Computed values

trigonal RhNi2Ag [P3m1] / PET-OMat-S (machine-learned potential) / lowest optical phonon at the zone centre (negative if imaginary): 58.69 cm⁻¹
trigonal Sn2PbSeTe2 [P3m1] / DFT-PBEsol / lowest optical phonon at the zone centre (negative if imaginary): 34.30 cm⁻¹
tetragonal SnSi2 [I-4m2] / PET-MAD-S 1.6 (machine-learned potential) / lowest optical phonon at the zone centre (negative if imaginary): 72.32 cm⁻¹
LuAgPF [R3m] / PBE+D3(BJ) / lowest optical phonon at the zone centre (negative if imaginary): 84.38 cm⁻¹
WC-type VN [P-6m2] / DFT-PBEsol / lowest optical phonon at the zone centre (negative if imaginary): 577.1 cm⁻¹
monoclinic Al2NbSbO8 [Cm] / MACE-MPA-0 (machine-learned potential) / lowest optical phonon at the zone centre (negative if imaginary): 109.8 cm⁻¹
cubic tin nitride (Sn3N4) [I-43d] / DFT (LDA) / lowest optical phonon at the zone centre (negative if imaginary): 89.32 cm⁻¹
tetragonal NbWAl6 [P4/mmm], under 8 GPa / DFT-PBEsol / lowest optical phonon at the zone centre (negative if imaginary): 132.2 cm⁻¹
Mo2SSe3, sheet, +4% uniaxial strain along a shortest lattice vector, other dimensions held / Stillinger-Weber (force field) / lowest optical phonon at the zone centre (negative if imaginary): 123.9 cm⁻¹
hexagonal Ni6GaSn [P-6m2] / SevenNet-l3i5 (machine-learned potential) / lowest optical phonon at the zone centre (negative if imaginary): 89.08 cm⁻¹
wurtzite zinc selenide, (0001) in-plane biaxial strain of -1% / DFT-PBE / lowest optical phonon at the zone centre (negative if imaginary): 53.08 cm⁻¹
hexagonal PdFe5 [P-6m2] / SevenNet-l3i5 (machine-learned potential) / lowest optical phonon at the zone centre (negative if imaginary): 43.53 cm⁻¹
orthorhombic PbCaO2 [Pmma] / DFT-PBE / lowest optical phonon at the zone centre (negative if imaginary): 66.56 cm⁻¹
trigonal TiMo3CN3 [P3m1] / PET-OMAD-S (machine-learned potential) / lowest optical phonon at the zone centre (negative if imaginary): 119.6 cm⁻¹
CeB6 [Pm-3m], +1% uniaxial strain along [111] / DFT-r2SCAN / lowest optical phonon at the zone centre (negative if imaginary): 172.1 cm⁻¹
WRu2Al [Fm-3m] / DFT-PBE / lowest optical phonon at the zone centre (negative if imaginary): 139.9 cm⁻¹
rutile (titanium dioxide), under uniaxial strain of +2% in the [001] direction / DFT-PBEsol (remark: doubtful) / lowest optical phonon at the zone centre (negative if imaginary): -73.38 cm⁻¹
cubic Cs4SnS4 [P-43m] / PET-MAD-S 1.6 (machine-learned potential) / lowest optical phonon at the zone centre (negative if imaginary): 42.69 cm⁻¹
TiZrCN [P4/mmm], +3% uniaxial strain along [100] / DFT-r2SCAN / lowest optical phonon at the zone centre (negative if imaginary): 205.3 cm⁻¹
orthorhombic BaPbAsI [Pmm2] / rev-vdW-DF2 / lowest optical phonon at the zone centre (negative if imaginary): -31.66 cm⁻¹
cubic Mg3Y2As4 [P-43m] / MACE-MPA-0 (machine-learned potential) / lowest optical phonon at the zone centre (negative if imaginary): 48.76 cm⁻¹
CoNiSi4 [P4/mmm], at 1.5 GPa / CHGNet 0.3.0 (machine-learned potential) / lowest optical phonon at the zone centre (negative if imaginary): -158.8 cm⁻¹
SrRu2As2 [I4/mmm], -1% uniaxial strain along [100] / DFT-PBEsol / lowest optical phonon at the zone centre (negative if imaginary): 102.1 cm⁻¹
2H-SiC [P63mc], +2.4% biaxial strain in the (10-10) plane / MEAM (force field) / lowest optical phonon at the zone centre (negative if imaginary): 274.2 cm⁻¹
trigonal La5YO9 [P3m1] / MACE-MPA-0+D3(BJ) (machine-learned potential) / lowest optical phonon at the zone centre (negative if imaginary): 50.22 cm⁻¹
monoclinic AgIn [C2/m], (001) in-plane biaxial strain of +3% / DFT-r2SCAN / lowest optical phonon at the zone centre (negative if imaginary): 58.51 cm⁻¹
orthorhombic MoAg [Cmmm], (100) in-plane biaxial strain of +2% / DFT-PBE / lowest optical phonon at the zone centre (negative if imaginary): 62.65 cm⁻¹
monoclinic IrPt5GeSi5 [Pm] / PET-OMat-S (machine-learned potential) / lowest optical phonon at the zone centre (negative if imaginary): 54.61 cm⁻¹
tetragonal ZrWTe8 [P422] / PET-OMat-S (machine-learned potential) / lowest optical phonon at the zone centre (negative if imaginary): 63.55 cm⁻¹
cubic RuCuAl [F-43m], (111) in-plane biaxial strain of +3% / DFT-PBE / lowest optical phonon at the zone centre (negative if imaginary): 203.7 cm⁻¹
orthorhombic InGaAsBi [Pmm2], constrained to the InGaAsSb lattice / DFT-PBE (remark: doubtful: differences from other cells or methods may come from unequal k-meshes, smearings or other settings) / lowest optical phonon at the zone centre (negative if imaginary): 18.80 cm⁻¹
monoclinic HfZrCl8 [P2] / PET-OMAD-S+D3(BJ) (machine-learned potential) / lowest optical phonon at the zone centre (negative if imaginary): 43.39 cm⁻¹